Computed values

Formula, Method, Remark, Result
I41/amd Sn(100) on Pnma LaBO3(011), r2SCAN+rVV10, this method failed a lab check: work of separation, work of separation (WoS) 0.46 J/m²
Sb(0001)/PbS(111) junction, r2SCAN+rVV10, this method failed a lab check: work of separation, work of separation (WoS) 0.36 J/m²
AgAlTe2(101)/InGaSb2(100) [zincblende (110)] junction, r2SCAN+rVV10, -, work of separation (WoS) 0.52 J/m²; shortest distance across the interface 2.70 Å; potential step due to the interface dipole 0.30 eV
TiAl(101)/BeS(110) junction, r2SCAN+rVV10, this method failed a lab check: work of separation, work of separation (WoS) 1.30 J/m²
TiSi2(010) [Cmcm]/Ta2N(11-2-1) junction, r2SCAN+rVV10, -, work of separation (WoS) 3.64 J/m²; shortest distance across the interface 2.49 Å; contact potential -0.08 eV
Pd(001)/baddeleyite-type HfO2(−111) interface, r2SCAN+rVV10, this method failed a lab check: a work of adhesion's change between two substrates, interfacial cleavage energy 1.36 J/m²; work of adhesion (capped at twice the metal surface energy) 1.36 J/m²; contact angle 110 °
TiSi2(001) [Fddd]/tetragonal PbTiO3(100) junction, r2SCAN+rVV10, this method failed a lab check: work of separation, work of separation (WoS) 1.68 J/m²
AlInAs2(100) [zincblende (110)]/orthorhombic perovskite BaTiO3(100) junction, r2SCAN+rVV10, -, work of separation (WoS) 0.95 J/m²; shortest distance across the interface 1.82 Å; potential step due to the interface dipole 1.03 eV
t-HfO2(001)/RuS2(100) junction, r2SCAN+rVV10, -, work of separation (WoS) 0.81 J/m²; shortest distance across the interface 2.22 Å; potential step due to the interface dipole 0.54 eV
BeS(110)/Mg2Sn(110) junction, r2SCAN+rVV10, -, work of separation (WoS) 0.81 J/m²; shortest distance across the interface 2.52 Å; potential step due to the interface dipole 0.07 eV
YbIn(110)/Mg2Ge(110) junction, r2SCAN+rVV10, this method failed a lab check: work of separation, work of separation (WoS) 1.52 J/m²
F-43m AlAs(110) on Fm-3m CrN(100), r2SCAN+rVV10, -, work of separation (WoS) 1.02 J/m²; shortest distance across the interface 1.94 Å; potential step due to the interface dipole 1.03 eV
Bi2TeO6(010)/YTaO4(001) junction, r2SCAN+rVV10, -, work of separation (WoS) 2.19 J/m²; shortest distance across the interface 2.10 Å; potential step due to the interface dipole -0.32 eV
P-4m2 CdZnTe2(001) [zincblende (100)] on P4/nmm SrTiN2(001), r2SCAN+rVV10, -, work of separation (WoS) 0.94 J/m²; shortest distance across the interface 1.94 Å; potential step due to the interface dipole 2.24 eV
Cd(0001)/N-terminated Ti3AlN(001) interface, r2SCAN+rVV10, -, interfacial cleavage energy 1.32 J/m²; work of adhesion (capped at twice the metal surface energy) 0.92 J/m²; contact angle 0 °; interface spacing 2.45 Å
Li(100)/TiO2(100) [P4_2/mnm] junction, r2SCAN+rVV10, this method failed a lab check: work of separation, work of separation (WoS) 1.86 J/m²
Ir(001)/CaMoO4(001) interface, r2SCAN+rVV10, this method failed a lab check: a work of adhesion's change between two substrates, interfacial cleavage energy 1.30 J/m²; work of adhesion (capped at twice the metal surface energy) 1.30 J/m²; contact angle 129 °
cubic HfO2(111)/cubic GaN(110) junction, r2SCAN+rVV10, -, work of separation (WoS) 2.12 J/m²; shortest distance across the interface 1.87 Å; potential step due to the interface dipole -0.01 eV
Ru(0001) on TeO2(100) (paratellurite structure), r2SCAN+rVV10, this method failed its lab check, interfacial cleavage energy 1.17 J/m²; work of adhesion (capped at twice the metal surface energy) 1.17 J/m²; contact angle 130 °
Ir(001)/YTaO4(010) interface, r2SCAN+rVV10, this method failed a lab check: a work of adhesion's change between two substrates, interfacial cleavage energy 1.16 J/m²; work of adhesion (capped at twice the metal surface energy) 1.16 J/m²; contact angle 132 °
SrGa4(101)/AlF3(11-20) junction, r2SCAN+rVV10, this method failed a lab check: work of separation, work of separation (WoS) 0.68 J/m²
R-3m YOF(0001) on Fdd2 Au2O3(100), r2SCAN+rVV10, -, work of separation (WoS) 0.38 J/m²; shortest distance across the interface 2.63 Å; potential step due to the interface dipole -0.02 eV
Ru(0001) on Bi2O3(010) (bismite structure), r2SCAN+rVV10, this method failed a lab check: a work of adhesion's change between two substrates, interfacial cleavage energy 1.14 J/m²; work of adhesion (capped at twice the metal surface energy) 1.14 J/m²; contact angle 130 °
I-42d MgGeP2(100) on Cm AlGa3N4(010) [wurtzite (11-20)], r2SCAN+rVV10, -, work of separation (WoS) 1.67 J/m²; shortest distance across the interface 1.77 Å; potential step due to the interface dipole 1.28 eV
PtSb(10-10)/PdSi(011) junction, r2SCAN+rVV10, -, work of separation (WoS) 1.88 J/m²; shortest distance across the interface 2.35 Å; contact potential -0.17 eV
P63/mmc Cr2AlC(0001) on Pnma Ir3Si4(100), r2SCAN+rVV10, -, work of separation (WoS) 4.29 J/m²; shortest distance across the interface 2.21 Å; contact potential -0.17 eV
YbSi2(11-20)/ZrTe2(0001) junction, r2SCAN+rVV10, -, work of separation (WoS) 0.60 J/m²; shortest distance across the interface 3.41 Å; contact potential -1.05 eV
LaZn(110)/NdZn(110) junction, r2SCAN+rVV10, -, work of separation (WoS) 2.10 J/m²; shortest distance across the interface 3.15 Å; contact potential -0.28 eV
Fm-3m HoS(100) on Pnma LaInO3(100), r2SCAN+rVV10, this method failed a lab check: work of separation, work of separation (WoS) 1.83 J/m²
W5Si3(110)/AlSb(110) junction, r2SCAN+rVV10, this method failed a lab check: work of separation, work of separation (WoS) 2.39 J/m²
ErAs(100)/As2Te3(100) junction, r2SCAN+rVV10, this method failed a lab check: work of separation, work of separation (WoS) 0.42 J/m²
P63/mmc Hf3Al3C5(0001) on P63/mmc AlTi4N3(0001), r2SCAN+rVV10, -, work of separation (WoS) 3.43 J/m²; shortest distance across the interface 2.67 Å; contact potential -2.04 eV